Computed values

Calculations on the (11$\bar{2}$0) face of CoAg intermetallic in No. 156 (5.4 Å film) with HSE12 (remark: doubtful: the cells may be in different spin or electronic states, so their differences needn't come from the stated change) yield a workfunction of 4.04 eV. With DFT-PBEsol, we obtain for the (11$\bar{2}$0) face of strontium palladium arsenide (SrPdAs) in No. 194 (6.4 Å film) a workfunction of 3.58 eV. Calculations on a (10-10) film of GdPdSb (about 8 Å thick, with Au for the outermost Pd) with hybrid DFT (HSE06) yield a workfunction of 4.66 eV. Calculations on the (001) face of ytterbium dodecaboride in No. 225 (7.5 Å film) with TASK yield a workfunction of 4.81 eV. As measured, YbB12 (phase not stated) has a work function of 4.2 eV (compact sample, effective value at 1900 K, thermionic emission). With DFT (r2SCAN), we obtain for the (100) face of AsCo$_2$LaN in No. 63 (3.7 Å film) a workfunction of 3.20 eV. With DFT (LDA), we obtain for the (11-20) surface of BaNi2Si in R-3m (12.0 Å film) a workfunction of 2.08 eV. With vdW-DF3-opt2, we obtain for a sheet of AgP2F12 in P-1 (2 layers) a workfunction of 9.69 eV. Calculations on the (111) surface of Co8N in Fm-3m (12.3 Å film) with hybrid DFT (HSE06) (remark: doubtful: the run may have ended in a false, metastable or unconverged electronic or spin state) yield a workfunction of 4.73 eV. Calculations on a (0001) film of MgAg$_3$ intermetallic (about 7 Å thick) with hybrid DFT (HSE06) yield a workfunction of 4.24 eV. Calculations on the (100) face of silver germanide (Ag$_8$Ge) in No. 139 (17.2 Å film) with DFT (LDA) yield a workfunction of 4.58 eV. Calculations on the (001) face of Rh$_3$Ni$_2$CuAl$_6$ intermetallic in No. 12 (6.2 Å film) with hybrid DFT (HSE06) (remark: doubtful) yield a workfunction of 4.94 eV. Calculations on the (110) face of Sr$_2$Sn$_2$Bi intermetallic in No. 65 (4.4 Å film) with r²SCAN+SOC yield a workfunction of 3.31 eV. With DFT-PBEsol, we obtain for the (110) face of VMnAl$_2$ intermetallic in No. 216 (4.1 Å film) a workfunction of 4.77 eV. Calculations on the (101) face of Mg$_5$Y intermetallic in No. 123 (6.7 Å film) with hybrid DFT (HSE06) yield a workfunction of 3.48 eV. With TM, we obtain for the (001) face of CN$_4$Sc$_5$ in No. 87 (6.7 Å film) a workfunction of 4.07 eV. With mBEEF, we obtain for a sheet of niobium tin sulfide (NbSn$_2$S$_6$) in No. 162 (2 layers) (remark: doubtful: the cells may differ in a second way, such as a distortion that only some of them made, so their differences needn't come from the stated change) a workfunction of 6.20 eV. With AM05, we obtain for the (10$\bar{1}$0) face of Ca$_2$Pd$_4$InSn intermetallic in No. 164 (7.9 Å film) a workfunction of 3.04 eV. With DFT (r2SCAN), we obtain for the (110) face of CaZnSn intermetallic in No. 216 (11.7 Å film) a workfunction of 3.54 eV. With DFT (r2SCAN), we obtain for the (10-10) surface of HfZr2 in P6/mmm (8.6 Å film) a workfunction of 3.22 eV. With LDA+SOC, we obtain for a (0001) film of Sc$_3$Zr intermetallic (about 8 Å thick, with Hf for the outermost Sc) a workfunction of 4.43 eV. Calculations on the (010) surface of NiAgSe3 in C2/m (17.3 Å film) with DFT (r2SCAN) yield a workfunction of 5.20 eV. Calculations on the (110) face of Y$_2$ZnIn intermetallic in No. 225 (7.7 Å film) with hybrid DFT (HSE06) yield a workfunction of 3.74 eV. Calculations on the (110) face of YbPb intermetallic in No. 123 (12.5 Å film) with DFT (r2SCAN) yield a workfunction of 3.34 eV. Calculations on a (100) film of PdCuGa intermetallic (about 8 Å thick, with Pt for the outermost Cu) with vdW-DF3-opt2 yield a workfunction of 5.04 eV. With HSEsol+SOC, we obtain for the (11$\bar{2}$0) face of tantalum tungsten molybdenum nitride (TaW$_2$MoN$_4$) in No. 187 (5.7 Å film) a workfunction of 4.08 eV. With WC, we obtain for the (10$\bar{1}$0) face of yttrium tin carbide (Y$_2$SnC) in No. 194 (12.4 Å film) a workfunction of 2.49 eV. Calculations on the (010) surface of Au4CuGa in Cmmm (10.9 Å film) with vdW-DF3-opt2 yield a workfunction of 5.21 eV. With DFT-PBEsol, we obtain for the (100) face of GeLaORh in No. 129 (10.3 Å film) a workfunction of 3.65 eV. With hybrid DFT (HSE06), we obtain for the (110) face of ZrNbRu$_2$ intermetallic in No. 225 (9.0 Å film) a workfunction of 4.37 eV. Calculations on the (100) surface of Pd2AuIn2 in P4/mbm (7.4 Å film) with WC yield a workfunction of 4.35 eV. With r²SCAN+D3(BJ)-ATM, we obtain for the (101) surface of Au2In in I4/mcm (11.4 Å film) a workfunction of 4.60 eV. Calculations on the (100) face of yttrium germanide (YGe$_3$) in No. 63 (6.0 Å film) with DFT (r2SCAN) yield a workfunction of 4.23 eV.